MgCd2O3 [Cc] was studied in r2SCAN meta-GGA, where its Fröhlich coupling constant α for electrons equals 0.774, its polaron binding energy for electrons equals 47 meV, its polaron mass for electrons equals 0.25 m_e, its Fröhlich electron-phonon coupling parameter for holes equals 2.51, its hole polaron binding energy equals 158 meV and its m* (hole polaron) equals 4.1 m_e.